DFT results

Within SevenNet-l3i5 (machine-learned potential), HfZrGeSiO8 [I-4] is found to have a Debye temperature from elastic wave velocities of 546.8 K.

Within PBE+D3(BJ), monoclinic Sn₄Se₃S₅ [Cm, No. 8] is found to have an average nearest-neighbor distance around Sn (CN = 6) of 2.635 Å.

Within SevenNet-0 (machine-learned potential), a neutral Ga-on-Al antisite in GaAlP2 [I-42d] (32-atom cell, from the pure elements) is found to have a formation energy of 0.47 eV.

Within DFT-PBE, the neutral Sn vacancy (site 2 of 2) in monoclinic Sn₃SiO₈ [C2/m, No. 12] (36-site supercell) is found to have an average outward displacement of the defect's nearest neighbors of 0.119 Å and a greatest distance moved by any host atom of 0.235 Å.